Computed values

Sn2VF6 in C2/c; r²SCAN+U; size of the spin moment per vanadium atom with spin-orbit interaction included: 2.28 μ_B
Sn4Au4Ti3 in I-42m; r2SCAN; hole effective mass in the ab plane: 0.54 m0
Ru2AlSi in P4/mmm; r2SCAN; bulk elastic modulus: 253 GPa
AlCs2P3O10 in P2_1/c; r2SCAN; shear modulus: 17.7 GPa; Young's modulus: 44.6 GPa; ν: 0.26; crystal density: 3.46 g cm⁻³; B: 28.4 GPa; universal anisotropy index (5G_V/GR + KV/KR − 6): 1.2
Au3Rb5Cs2O2 in I4/mmm; r²SCAN shifted to the HSE06 gap; RI (long-wavelength limit): 2.00; ion-clamped dielectric constant: 3.98; index of refraction at 589 nm: 2.11; Δn(λ → ∞): 0.162; birefringence at 589 nm: 0.403; direct absorption edge (α = 1 μm⁻¹): 1.40 eV
K3RbCs4F8 in R-3m; r2SCAN; atomic volume: 23.2 A^3/atom
Al2Ga6Sc in P2_1/c; r2SCAN; resistivity–mean free path product along the worst axis: 19.2 ×10⁻¹⁶ Ω m²
Al2Co15Ce2 in R-3m; r2SCAN; resistivity–mean free path product along the worst axis: 20.0 ×10⁻¹⁶ Ω m²; transport spin polarization: 68 %
Sn2P2O12S in Cc; r²SCAN shifted to the HSE06 gap; RI (long-wavelength limit): 1.60; ion-clamped dielectric constant: 2.56; index of refraction at 589 nm: 1.61; Δn(λ → ∞): 0.010; birefringence at 589 nm: 0.010; constringence: 64
vanadia (V2O5) in C2/m; r²SCAN+rVV10 shifted to the HSE06 gap; RI (long-wavelength limit): 2.27; ion-clamped dielectric constant: 5.17; index of refraction at 589 nm: 2.38; Δn(λ → ∞): 0.162; birefringence at 589 nm: 0.168; constringence: 15; vs experimental value: V2O5 (Pmmn): refractive index = 2.42, electronic permittivity = 4
Sr2Pt4Ga3Sb in P-4m2; r2SCAN; bare Drude plasma energy: 4.26 eV; smallest eigenvalue of the unscreened plasma frequency tensor: 2.47 eV; lowest plasmon energy: 12.58 eV; −ε1/ε2 at 633 nm: 0.64; solar absorptance of an opaque sample: 36 %; luminous transmittance T_lum for a 10 nm thin film: 31 %
KNaTeO3·3H2O in P31c; r2SCAN; K 3p orbital occupancy per atom: 6.0; mean energy of the filled potassium 3p states measured from the valence band edge: -11.75 eV; H 1s orbital occupancy per atom: 0.4; mean energy of the filled hydrogen 1s states measured from the valence band edge: -6.79 eV; Te 5s orbital occupancy per atom: 1.3; mean energy of the filled tellurium 5s states measured from the valence band edge: -7.74 eV
CsAs2S4 in P-1; r²SCAN+rVV10; formation energy per atom: -0.52 eV/atom
PaOI in R-3m; r²SCAN+rVV10; average Bader volume of Pa: 21.2 Å^3; average Bader volume of O: 11.8 Å^3; average Bader volume of I: 40.9 Å^3
Ru3Ta2Sc in P4/mmm; r2SCAN; net magnetization: 0.05 μB per atom
RbLuC2O6 in C2/c; r2SCAN; formation energy per atom: -2.28 eV/atom
MoTa in Cmmm; r2SCAN; tantalum electric field gradient (Vzz): 3.32 ×10²¹ V/m²; tantalum electric field gradient (EFG) asymmetry parameter: 0.91; Ta NQCC (absolute value): 255 MHz; highest Ta NQR frequency: 49.7 MHz; molybdenum electric field gradient (Vzz): -1.66 ×10²¹ V/m²; molybdenum electric field gradient (EFG) asymmetry parameter: 0.35
AlW2V in P4_2/mmc; r2SCAN; imaginary part of the interband dielectric function at 3 eV: 23; imaginary part of the interband dielectric function at 5 eV: 14
GaRhMg in I4mm; r2SCAN; Rh 4d projected DOS at the Fermi level (states/eV per Rh atom): 0.50; Ga 4s projected DOS at the Fermi level (states/eV per Ga atom): 0.13; Ga 4p projected DOS at the Fermi level (states/eV per Ga atom): 0.44
HfNiCsS3 in P-1; r²SCAN shifted to the HSE06 gap; calculated absorption onset energy minus bandgap: 0.02 eV; direct absorption edge (α = 10 μm⁻¹): 1.71 eV; direct absorption coefficient at 589 nm: 11 per μm; ideal PCE at 0.5 μm absorber thickness (direct transitions only): 30.2 %
diboron trisulfide (B2S3) in R-3c; HSE06; calculated band gap: 2.13 eV; vs experimental value: B2S3 (phase not stated): band gap = 3.7 eV
Al2Ga5Sc5 in C2/m; r2SCAN; density of states at the Fermi energy: 0.46 per eV per atom
MoV2 in I4/mmm; r2SCAN; average V Bader charge: 0.40 e; average Mo Bader charge: -0.80 e
Ni2CuIn in Pmmn; r2SCAN; Ni 3d orbital occupancy per atom: 9.0; mean energy of the filled nickel 3d states measured from the Fermi level: -1.56 eV; Cu 3d orbital occupancy per atom: 9.7; mean energy of the filled copper 3d states measured from the Fermi level: -3.05 eV; In 5s orbital occupancy per atom: 1.3; mean energy of the filled indium 5s states measured from the Fermi level: -6.66 eV